First-principles data

## UO2At [No. 63]
r2SCAN+rVV10 results
a-axis hole effective mass: 0.41 m0
m*h,∥c: 3.3 m0
effective hole mass parallel to b: 4.7 m0